gaseous Mg(OH)(dmap), name: (1-dimethylamino-2-propoxo)(hydroxo)magnesium by ωB97X-D3(BJ) => Mg Hirshfeld charge 0.60 e, q_Hirshfeld(OH) -0.41 e, Hirshfeld charge on the 1-dimethylamino-2-propoxo ligand -0.19 e